Simulation summary

With r2SCAN+rVV10, we obtain for the reaction PH3(g) → PH2* + H* (dissociative adsorption) at two neighbouring top atoms (bare C and bare C) on otherwise hydrogen-terminated diamond(111) (A = 0.88 nm² per surface cell) (remark: its electronic state is in doubt) a net Bader charge of the reacting P atom at the saddle point of 1.25 e and a net Bader charge of the reacting H atom at the saddle point of -0.28 e.